Simulation summary

compound  system  functional  remark  lanthanum-139 principal hyperfine constant closest to zero [MHz]  intermediate-magnitude principal value of the HFC tensor A(¹³⁹La) [MHz]  eigenvalue of the ¹³⁹La hyperfine interaction tensor with the largest absolute value [MHz]
hexagonal lanthanum oxide  (N_O + H_i) complex, charge -1, spin 1/2, on the O site with 6 La at a mean 2.73 Å, about C3v symmetry, nucleus: La with 7 O at 2.30 to 2.78 Å, 4.6 Å from the atom with the most spin, mean of 3 alike  HSE06  hardly checked against measurements for such a metal; this charge is never the stable one; the orbital term is left out, and may be large; the isotropic part lacks core polarization  16.0  16.7  17.0